Computed values

With GGA-PBE, we obtain for As2 Ga7 P5 (R3m) (+3% isotropic strain within the (10-10) plane) a c-axis length of 69.59 Å, a mass density of 4.159 g/cm^3, an average nearest-neighbor distance of 2.420 Å, a d_min(P–first shell) of 2.410 Å, a first-shell P bond distance (max.) of 2.445 Å and a lattice strain perpendicular to the (10-10) planes of -1.485 %. Calculations on Cu1 Ga1 Pt1 (F-43m) (at the lattice parameters of PtCuNi) with GGA-PBE yield a density of electronic states g(E) within roughly 0.2 eV on either side of the Fermi level of 0.374 states/eV per atom and an avg. Fermi velocity v_F of 9.923 10⁵ m/s.